Calculated properties

1. hexagonal boron monoarsenide (P-6m2): rev-vdW-DF2 D_calc 3.884 g/cm^3, ⟨d_NN⟩ 1.956 Å, cell parameter a 3.388 Å, As-site bond length averaged over the 3 nearest neighbours 1.956 Å [lab value: BAs (zincblende, F-43m): density = 5.22 g/cm³ (300 K)]
2. In2AgZn (Fm-3m): r²SCAN frequency of the lowest Γ-point optical mode (negative values denote imaginary frequencies) 61.14 1/cm
3. vacancy-ordered double perovskite cesium chlorostannate (Fm-3m), biaxial ε_∥ = -3%, (001) plane: GW (G0W0@PBE) calculated bandgap energy 4.89 eV [lab value: unstrained Cs2SnCl6 (vacancy-ordered double perovskite, Fm-3m): band gap = 3.9 eV]
4. orthorhombic La2Ni5Cu5 (Amm2), biaxial ε_∥ = -1.5%, (001) plane: PET-OMat-S (machine-learned potential) average volume per atom 14.6 A^3/atom
5. tetragonal SnSi3 (P-4m2): WC elastic stiffness constant C44 55.39 GPa
6. Ni5Ge3 (C2/c), +1% uniaxial strain along [001]: GGA-PBEsol average volume per atom 12.0 A^3/atom
7. hexagonal AgLi2CuS2 (P-6m2): r²SCAN calculated bandgap energy 0.68 eV
8. Co3PtPd8Ni4 (R3m): GGA-PBE DOS within ~0.4 eV of E_F 1.328 states/eV per atom, spin polarisation near the Fermi level -54.86 %, highest spin moment of any atom 1.954 μ_B
9. YGa2InN4 (P2/m): GGA-PBEsol bulk modulus B 158 GPa
10. Li2TaNbO6 (R-3): r²SCAN calculated smallest direct gap 3.368 eV
11. rhombohedral SnBeSe2 (R-3m): MACE-MPA-0 (machine-learned potential) formation enthalpy -0.27 eV/atom
12. rhombohedral Cs2SiCl3I3 (R3m): GGA-PBE average volume per atom 40.7 A^3/atom
13. SrMg2N2 (P4mm), -1% uniaxial strain along [100]: GGA-PBEsol static dielectric constant 22.3
14. In3P2As (I-4m2): GGA-PBEsol calculated smallest direct gap 0.222 eV
15. SiSn (P63mc): B3LYP calculated smallest direct gap 1.354 eV
16. cubic Be4SeS3 (P-43m): PET-OMat-S (machine-learned potential) bulk modulus B 88 GPa
17. tetragonal KCdSb (P4/nmm): DFT-LDA average volume per atom 29.5 A^3/atom
18. orthorhombic Ir7Pt (Cmmm), biaxial ε_∥ = +2.4%, (010) plane: vdW-DF-C09 DOS within ~0.2 eV of E_F 1.086 states/eV per atom, strain energy 27.60 meV atom⁻¹, average in-plane stress (tensile positive) 11.88 GPa
19. tetragonal tantalum monoarsenide (I41md): GGA-PBE formation enthalpy -0.49 eV/atom
20. CuZr2 (C2/m), -3.6% biaxial strain in the (010) plane: EAM (force field) (remark: doubtful: it relaxed to a cell whose proportions differ from the given one's by over 8%) strain energy 15.48 meV atom⁻¹, average in-plane stress (tensile positive) -2.940 GPa
21. orthorhombic Nb2Ru4CuAl3 (Amm2), under biaxial strain of +1.6% in the (010) plane, other dimensions fixed: PET-MAD-S 1.6 (machine-learned potential) strain energy 9.375 meV atom⁻¹, average in-plane stress (tensile positive) 6.272 GPa
22. trigonal InAl2P3 (P3m1), at p = 8 GPa: GGA-PBEsol directionally averaged hole effective mass (harmonic mean) 0.319 m_0
23. monoclinic W2MoReTe8 (Pm): PBE+D3(BJ) average volume per atom 24.5 A^3/atom
24. Sc2SeTe2, sheet: GGA-PBE directionally averaged hole effective mass (harmonic mean) 0.191 m_0
25. tetragonal Na2La2Si3O10 (I4/mmm): B3LYP calculated bandgap energy 4.83 eV
26. orthorhombic Re3Ga (Cmcm): GGA-PBEsol formation enthalpy 0.08 eV/atom
27. monoclinic TaNbO5 (C2/m), at p = 3 GPa: GGA-PBEsol calculated bandgap energy 1.87 eV
28. InGa2Sb3 (P3m1): rev-vdW-DF2 (remark: doubtful: it includes the strain energy of another functional's geometry) formation enthalpy -0.07 eV/atom
29. monoclinic CaCdZn4O6 (Cm): SevenNet-l3i5 (machine-learned potential) bulk modulus B 108 GPa
30. tetragonal FeZn3Ni3Ge (P4mm): MACE-MPA-0 (machine-learned potential) average volume per atom 12.7 A^3/atom
31. monoclinic Mg4CdZnAs4 (Pm), biaxial ε_∥ = -0.5%, (100) plane: GGA-PBEsol average volume per atom 20.5 A^3/atom
32. monoclinic BiSbSe2Te (P2/m): PBE+D3(BJ) average volume per atom 28.9 A^3/atom